First-principles data

DFT (PBEsol) run on Sr₃Cu₂Zn₂Sb₄ [P3̄m1, no. 164], Ga_Zn defect, substitution level 1/6 (remark: doubtful) finished: net spin moment of the cell = 0.293 μB, largest spin moment on one atom = 0.014 μB
r2SCAN meta-GGA run on trirutile Ta₂VO₆, Lu_Ta defect, substitution level 1/8 (remark: not the ground state) finished: net spin moment of the cell = 10 μB, largest spin moment on one atom = 2.003 μB
DFT-LDA run on SiC₂N₄ [Pn3̄m, no. 224], Cd_Si defect, substitution level 1/4 finished: net spin moment of the cell = 1.926 μB, largest spin moment on one atom = 0.340 μB
DFT (PBEsol) run on niobium oxide arsenate (NbAsO₅) [P4/n, no. 85], Hf_Nb defect, substitution level 1/4 finished: net spin moment of the cell = 1 μB, largest spin moment on one atom = 0.467 μB
DFT (PBEsol) run on InGaAl₂P₄ [R3m, no. 160], V_Al[0] defect (site 2 of 2), 32 atoms per supercell (remark: doubtful) finished: net spin moment of the cell = 1.072 μB
PBEsol+SOC run on FrMnCl₃ [P6₃/mmc, no. 194], Bi_Mn defect, substitution level 1/6 (remark: doubtful: the moment doesn't fit the electron count, so bands are partly filled on this k-mesh) finished: net spin moment of the cell = 24.23 μB, largest spin moment on one atom = 4.415 μB, largest orbital moment on one atom, in size = 0.048 μB
AM05+U run on SrB₂PtO₆ [R3̄, no. 148], Ge_B defect, substitution level 1/8 finished: net spin moment of the cell = 1 μB, largest spin moment on one atom = 0.563 μB
r2SCAN meta-GGA run on BaCu₃O₄ [Cmmm, no. 65], Li_Cu defect (site 1 of 2), 16.7% Li doping finished: net spin moment of the cell = 2 μB, largest spin moment on one atom = 0.576 μB
revTPSS run on WMo₃S₂Te₆ [Cm, no. 8], V_Te[0] defect (site 5 of 6), 24 atoms per supercell (remark: doubtful) finished: net spin moment of the cell = 0.220 μB, largest spin moment on one atom = 0.082 μB
vdW-DF-cx run on β-Ge3N4 [P63/m], Li substituting for Ge, 1 in 18 finished: net spin moment of the cell = 2.999 μB, largest spin moment on one atom = 0.607 μB
HSE06 hybrid DFT run on rhombohedral double perovskite Ba₂BiTaO₆, La_Ta defect, substitution level 1/4 (remark: doubtful) finished: net spin moment of the cell = 2 μB
rVV10 run on ε-molybdic oxide, Au_Mo defect, substitution level 1/8 (remark: doubtful: the cell isn't fully relaxed) finished: net spin moment of the cell = 1 μB, largest spin moment on one atom = 0.782 μB
DFT (PBEsol) run on Ge₃Si [P2₁/m, no. 11], V_Ge[0] defect (site 1 of 3), +2% biaxial strain in the (001) plane ({10-10} of the parent hexagonal lattice), 32-atom supercell (remark: doubtful: the moment doesn't fit the electron count, so bands are partly filled on this k-mesh) finished: net spin moment of the cell = 0.537 μB, largest spin moment on one atom = 0.103 μB
DFT (PBEsol) run on Cs₃CdCl₅ [I4/mcm, no. 140], Csᵢ[0] defect, 36 atoms per supercell finished: net spin moment of the cell = 1 μB, largest spin moment on one atom = 0.267 μB
r2SCAN+D3(BJ) run on Li₅HF₄ [R3̄m, no. 166], S_F defect (site 1 of 2), substitution level 1/16 finished: net spin moment of the cell = 1 μB, largest spin moment on one atom = 0.466 μB
r2SCAN meta-GGA run on hexagonal LiO [P63/mmc], Cu substituting for Li (site 2 of 2), 1 in 16 (remark: doubtful) finished: net spin moment of the cell = 2 μB
DFT (PBEsol) run on ScNiF₅ [C2/c, no. 15], V_F[0] defect (3-fold site), 28 atoms per supercell (remark: not the ground state) finished: net spin moment of the cell = 7 μB, largest spin moment on one atom = 1.682 μB
TASK run on Fe₃Al₂Si₃ [P1̄, no. 2], W_Fe defect (8-fold site), substitution level 1/12 (remark: doubtful) finished: net spin moment of the cell = 1.926 μB, largest spin moment on one atom = 1.714 μB
r2SCAN meta-GGA run on Ga2B3N5 [Cm], neutral N vacancy (site 5 of 5), 30-atom cell finished: net spin moment of the cell = 0.999 μB, largest spin moment on one atom = 0.158 μB
SCAN+rVV10 run on AgCu₂PS₄ [Pmn2₁, no. 31], Te_Cu defect, substitution level 1/8 finished: net spin moment of the cell = 1 μB, largest spin moment on one atom = 0.255 μB
r2SCAN+rVV10 run on Ti₃Si₅C₈ [Pm, no. 6], P_C defect (site 3 of 8), substitution level 1/16 finished: net spin moment of the cell = 1 μB, largest spin moment on one atom = 0.207 μB
DFT (PBEsol) run on tetragonal strontium molybdate, Ga_Mo defect, substitution level 1/4 finished: net spin moment of the cell = 3 μB, largest spin moment on one atom = 0.529 μB
TASK run on gamma-tungstic oxide, Sn_W defect (site 1 of 2), substitution level 1/8 (remark: doubtful: the k-mesh, or the interpolation on it, may be too coarse) finished: net spin moment of the cell = 2 μB, largest spin moment on one atom = 0.212 μB
HSE06 hybrid DFT run on Ga₄Al₂P₃Sb₃ [Pm, no. 6], V_Sb[0] defect (next to 1 Al and 3 Ga), 24 atoms per supercell (remark: doubtful) finished: net spin moment of the cell = 0.000 μB, largest spin moment on one atom = 0.000 μB